Computed values

According to r²SCAN, interstitial F in Ta5N6 [P63/mcm] (most stable site, F next to 6 N and 2 Ta) (remark: the real crystal is probably full of vacancies, unlike this ideal one) has a lowest of the three local vibrational mode energies of F (host atoms fixed) of 37 meV, an energy quantum of the second-highest of the three localised fluorine vibrations with the host held fixed of 48 meV and a highest F vibrational frequency ħω in the rigid-lattice approximation of 60 meV.